- diffusive transport of tantalum along the Σ5[001](210) symmetric tilt GB in molybdenum (bcc): RPBE (remark: the same calculation in r2SCAN missed its lab check; may depend on the cell's width) diffusion barrier of the Ta_MoV_Mo pair along [001] 2.02 eV, diffusion barrier of the Ta_MoV_Mo pair along [1-20] 3.05 eV, Ta interstitial/interstitialcy migration energy, [1-20] direction 2.41 eV
- reaction Ru(cymene)(chd)* → Ru(cyclo[C(CH(CH2)(CH3))CHCHC(CH3)CHCH])(chd)* + H* on Ru(10-15) precovered with 0.6 cymene per nm², 1.69 nm² cell, chd: 1,3-cyclohexadiene, cymene: p-cymene: RPBE//rev-vdW-DF2 (remark: the search may have missed a lower arrangement of the layer) transition-state energy relative to the gas-phase reactant -0.12 eV, change in apparent activation energy relative to the clean surface, both measured from the gas phase 0.92 eV
- GeTe (space group R3m), polar rhombohedral structure, in uniaxial strain normal to (0001), lateral lattice held: HSE06 on r2SCAN geometries (remark: on a coarse k-mesh that may miss the band edges) band-gap energy at the highest point of the r2SCAN stress–strain curve 0.94 eV
- a 6-atom Ti cluster on monolayer MoSe2, lowest form found, unreacted with the surface: PBEsol (remark: the same calculation in r2SCAN+rVV10 missed its lab check; rests on an intact structure that is metastable against reacting with the surface) −E_form per atom of the adsorbed cluster, relative to isolated adatoms (positive = stable) 1.61 eV, single-atom removal energy, referenced to an isolated adatom on the surface 2.32 eV, formation energy per atom relative to the bulk metal 1.71 eV, cluster binding energy per atom with respect to atoms in vacuum (> 0 if bound) 4.11 eV, energy to split into supported clusters of 4 and 2 atoms 2.73 eV, energy to split into supported clusters of 3 and 3 atoms 0.71 eV
- Mg1 O1, magnesium monovacancy next to a substitutional gallium impurity at the magnesium site, charge 0, spin 1/2, about Cs symmetry, nucleus: O with 5 Mg at 2.00 to 2.05 Å, 3.05 Å from the atom with the most spin: r2SCAN on HSE06 geometries (remark: HSE06, which gave the structure, may spread the hole too far; in a test radical the isotropic part was over 25% off the all-electron value) Fermi contact hyperfine coupling a_iso of ¹⁷O -6.43 MHz, uniaxial hyperfine constant b of the oxygen-17 nucleus (A∥ = a + 2b) -9.50 MHz
- Ga1 In1 O4 Zn1 (space group P2/m), zinc-on-gallium antisite next to a substitutional tungsten impurity at the indium site, cation-ordered structure, In site coordinated by 6 O, average distance 2.19 Å, total magnetic moment 0 μB for q = +2 and 1 μB for q = +1: HISS (remark: this method missed its lab check) (+2/+1) defect level above the top of the valence band 2.72 eV, (+2/+1) defect level below the bottom of the conduction band 1.32 eV
- BN (space group F-43m), C on B's site next to Mg on B's site, charge +1, spin 1/2, about Cs symmetry, nucleus: B with 4 N at 1.53 to 1.57 Å, 1.53 Å from the atom with the most spin, mean of 2 alike: HSE06 (remark: in a test radical the isotropic part was over 25% off the all-electron value) ¹¹B Fermi contact term A_iso -18.2 MHz, dipolar hyperfine coupling T of ¹¹B (A∥ = a_iso + 2T) 1.68 MHz
- O3 on 1 ML H-capped Ge(110) (one H atop each top Ge), associative (non-dissociative) adsorption at 0.74 nm⁻²: r2SCAN+rVV10 (remark: the gap nearly closes, so it's sensitive to the cell and method; at best metastable, as a reacted form is lower in r2SCAN+rVV10) net Bader charge of the adsorbate -0.29 e, vacuum level shift upon adsorption 0.42 eV
- otherwise hydrogen-covered germanium (001)-(2×1) surface, reaction SiH3Cl(g) → SiH2Cl* + H* (dissociative adsorption; SiH2Cl goes to the Ge atom and H to the Sn atom) at the two atoms of one dimer (bare Ge and bare Sn), 2.56 nm² supercell: r2SCAN+rVV10 (remark: not checked against measurements) E_ads of the unreacted molecule (negative = bound) -0.45 eV, reaction energy ΔE, separated reactants → product -1.39 eV
- interstitial O in amorphous In-Ga oxide (In:Ga = 1:5), at a site where it rests at charge 0 as a peroxide ion, with O bonded to Ga at 1.87 Å, Ga at 2.12 Å, and O bonded to Ga at 1.89 Å, Fermi level at the conduction band minimum, against ½O2: HISS (remark: a learned potential made the glass; not checked against measurements, and a related check on crystals missed; one site in one model) formation energy of the defect in the 0 charge state 1.17 eV
- monoclinic HfO2 (space group P21/c), F on O's site next to Sc on Hf's site, charge -1, spin 1/2, on the O site with 3 Hf at a mean 2.08 Å, about C1 symmetry, nucleus: Hf with 7 O at 2.04 to 2.26 Å, 5.67 Å from the atom with the most spin: DD-PBE0 on HSE06 geometries (remark: hardly checked against measurements for such a metal; the orbital term is left out, and may be large; the isotropic part lacks core polarization) ¹⁷⁷Hf isotropic hyperfine parameter a_iso 18.2 MHz, dipolar ¹⁷⁷Hf hyperfine coupling constant T (A∥ = a_iso + 2T) -0.45 MHz
- amorphous gallium zinc oxide with an atomic Ga:Zn ratio of 1:2, Zn atom (neighbours O at 1.85, 1.88 and 1.92 Å; nearest metal Ga at 3.01 Å), sample 5, generated by quenching, no defect introduced: LAK ΔSCF on r2SCAN geometries (remark: not checked against measurements; a learned potential made the glass) core-electron binding energy shift ΔCEBE of Zn 2p from the Zn mean in the defect-free film 0.25 eV
- β-Si3N4(10-10) with 4.5 NH2 and 4.5 NH per nm², Cl atom (bonded to Zr; one of 2 alike) of intact adsorbed ZrCl4, coverage 0.76 per nm²: HSE06 ΔSCF on r2SCAN+rVV10 geometries (remark: its lab check passed, but had no case like this) Cl 2p3/2 core-level binding energy (CLBE, from the surface's pre-adsorption vacuum level, aligned to one measured peak) 202.25 eV
- am-Ga2O3, Ga atom (bonded to 4 O at 1.80 to 1.90 Å) (the higher in coupling of 2 such), sample 8, generated by quenching, no defect introduced: HSE06 on r2SCAN geometries (remark: such values missed their lab check; a learned potential made the glass) nuclear quadrupole coupling constant C_Q of ⁷¹Ga 19.9 MHz
- amorphous phase of In-Ga-Zn-O with 2:3:1 cation stoichiometry, O atom (of a hydroxyl; neighbours Ga at 2.03 Å (which has 6 O), Zn at 2.12 Å (5 O), In at 2.20 Å (6 O); H at 1.008 Å; 1.01 Å from the defect) at interstitial H (charge -1; as a hydroxyl; nearest metals Zn at 2.3 Å, Zn at 2.4 Å, In at 2.6 Å, Ga at 2.6 Å and Ga at 2.7 Å): r2SCAN (remark: such values missed their lab check; a learned potential made the glass; metals trap two of the electrons, and in HSE06 such forms are almost never as stable as charge +1; includes a lasting rearrangement of the glass) NQCC C_Q for ¹⁷O -3.54 MHz, quadrupolar asymmetry 0.53
- HCl-adsorbed Cu2O(111) (surface density 9.7 HCl nm⁻², no preadsorbed species), 1.24 nm² supercell: RPBE//r2SCAN+rVV10 (remark: a rebuilt layer, which a real surface needn't reach) ΔE_vac vs. the unmodified surface (referenced to the potential deep in the slab) 0.50 eV